Computed values

alpha-Al$_2$O$_3$, C-for-Al substitution neighboring a La-for-Al substitution (CAl–LaAl)
functional: PBE0
remark: C_Al–La_Al(-3) has rearranged away from the named sites
transition level above valence band (-2/-3): 6.72 eV